Compound & Space group & Case & Method & Result \\
\hline
Sr4Pt & P2/m, monoclinic & - & AM05+U & density of states within about 0.2 eV of the Fermi energy 0.673 states/eV per atom \\
CaCu2Ag2 & I4/mmm, tetragonal & - & MS-B86bl & density of states within about 0.2 eV of the Fermi energy 0.365 states/eV per atom \\
LaIrSiN & P4/nmm, tetragonal & - & optB88-vdW & density of states within about 0.2 eV of the Fermi energy 0.314 states/eV per atom \\
SrCaPt2Ga & Imm2, orthorhombic & (010) biaxial strain, ε = -0.5% & TM & density of states within about 0.2 eV of the Fermi energy 0.404 states/eV per atom \\
Ir5Rh3 & P4/mmm, tetragonal & - & PBEsol+SOC & density of states within about 0.2 eV of the Fermi energy 1.024 states/eV per atom \\
MoTaSnSe6 & P3m1, trigonal & - & r2SCAN+rVV10 & density of states within about 0.2 eV of the Fermi energy 0.368 states/eV per atom \\
V3Cu2 & I4/mmm, tetragonal & at a pressure of 4 GPa & MS-PBEl & density of states within about 0.2 eV of the Fermi energy 0.702 states/eV per atom \\
Ti2Mo & C2/m, monoclinic & - & DFT-r2SCAN & density of states within about 0.2 eV of the Fermi energy 1.342 states/eV per atom; average electron speed at the Fermi level 2.797 10⁵ m/s; ħω_p (directional average) 4.780 eV; mean ρ0 × λ over crystal directions 7.623 10⁻¹⁶ Ω m² \\